DFT results

ZrAgIn2 (P4/mmm); r²SCAN; N(E) within ~0.2 eV of EF: 0.353 states/eV per atom; average electron speed at the Fermi level: 6.225 10⁵ m/s
CaPdGa6 (P4/mmm); LDA; volume: 17.9 Å3/atom
NbS2 (R-3m), ε_biax = -0.5% in the (0001) plane; rVV10; N(E) within ~0.2 eV of EF: 0.641 states/eV per atom; average electron speed at the Fermi level: 4.120 10⁵ m/s; E(ε) − E(0): 0.510 meV per atom; average of the two in-plane principal stresses (tension taken as positive): -0.842 GPa
Pd3PtSn4 (Pm); PBEsol; volume: 19.0 Å3/atom